Calculations on hexagonal strontium tin oxide SrSn₃O₄ (No. 190) with DFT (PBEsol) yield a lowest optical phonon at the zone centre (negative if imaginary) of -106.0 cm⁻¹, a mean electronic relative permittivity of 6.749 and a long-wavelength refractive index (mean over directions) of 2.598.
Calculations on orthorhombic manganese nickel oxide MnNiO₂ (No. 65) (under 4 GPa pressure) with DFT (PBEsol) yield a lowest optical phonon at the zone centre (negative if imaginary) of -134.7 cm⁻¹.
With PET-OMAD-S (machine-learned potential), we obtain for rhombohedral hafnium gallium carbide Hf₅Ga₂C₃ (No. 166) a bulk modulus of 144 GPa.
Calculations on tetragonal Rb₂SO₂F₄ (No. 139) with HSE06 hybrid DFT yield a lowest optical phonon at the zone centre (negative if imaginary) of 63.79 cm⁻¹.